DFT results

formula	system	theory	peak pull-back force F_max(N) [eV/Å]	upward displacement of the N atom at maximum force [Å]	trajectory angle to the surface normal upon detachment of the nitrogen [deg]	kinetic energy of the outgoing nitrogen atom transverse to the surface normal as it comes free [eV]	E_k(slab) when the N gets clear of the surface [eV]	largest displacement of any substrate atom when the nitrogen atom breaks free of the surface [Å]
(111)-oriented copper with 1.5 × 10¹⁴ nitrogen atoms/cm² added to its bare surface	recoil ejection of N from the surface, individual trajectory of nitrogen recoiling perpendicularly outward from the very top of the slab, initial kinetic energy 3.786 eV, 3 N–Cu bonds to the surface, 0 K, 0.66 nm² cell	r2SCAN molecular dynamics	3.85	0.44	3	0.00	0.08	0.19